DFT results

crystal, symmetry, theory, calculated bandgap [eV]
MgAl₂TeSe₃, "Cm, #8", HSE06, 2.4
K₂PtSb₂ (potassium platinum antimonide), "Cmcm, #63", HSE06, 0.9
Bi₁₂RhTa₂ReO₂₈, "P1, #1", HSE06, 2.0
Mg₁₂Be₁₂Al₃Si₂₂P₄₇, "P1, #1", DD-RSH-CAM, 1.1
MgSc₂Nb₄S₃ (magnesium scandium niobium sulfide), "I4/mmm, #139", r2SCAN+rVV10, 0.0
Ba₃Co(CN)₃, "P6₃/m, #176", r2SCAN, 0.8
Cu₇NiO₈ (copper nickel oxide), "P4/mmm, #123", r2SCAN+U, 0.0
RbMg₄AlV₄Si₁₆O₄₈, "P1̄, #2", r2SCAN, 2.6
La₄Mn₃O₁₂ (lanthanum manganese oxide), "Cmce, #64", HSE06, 1.6
HfIn14Sb15, I-4, HSE06, 0.0
YSbI₆, "R3, #146", an optimally tuned hybrid with spin-orbit coupling, 3.5
Th-Fe-Al compound ThFeAl, "P6̄2m, #189", r2SCAN, 0.0